Calculations on Ge2Ga2S5 [P-3m1] (-1.2% biaxial strain parallel to (0001)) with TASK yield a DOS near E_F (about ±0.2 eV) of 0.099 states/eV per atom.